DFT results

amorphous indium-zinc oxide (2:1 In:Zn), In atom (bonded to 6 O at 2.14 to 2.26 Å), pristine, quenched model 4 by r2SCAN with semicore states (remark: such values missed their lab check, which had only other elements; a learned potential made the glass) → quadrupole coupling constant C_Q of ¹¹⁵In 128 MHz
amorphous indium-zinc oxide (5:1 In:Zn), In atom (bonded to 5 O at 2.05 to 2.20 Å), pristine, quenched model 3 by LAK on r2SCAN geometries (remark: such values missed their lab check, which had only other elements; a learned potential made the glass; the sign means little, as η is near 1) → quadrupole coupling constant C_Q of ¹¹⁵In -155 MHz